formula & space group & case & theory & relative energy vs. C2/c ordering [meV/atom] \\
\hline
Pb3SSe2 & C2/m & C2/m order & r2SCAN & -1.164 \\